Simulation summary

electron-induced fragmentation of a free AlCl(NiPr$_2$) molecule into AlCl + NiPr$_2$⁺ + 2e⁻ with the ion in a rearranged structure / r2SCAN-D4//ωB97X-D3(BJ) (remark: not checked against measurements) / thermochemical threshold energy at 0 K: 7.21 eV
the gas-phase dissociative electron attachment e⁻ + SiH(OH)2 → Si(OH)2 + H⁻ / B2GP-PLYP-D3(BJ)//ωB97X-D3(BJ) (remark: not checked against measurements) / thermochemical threshold energy at 0 K: 1.20 eV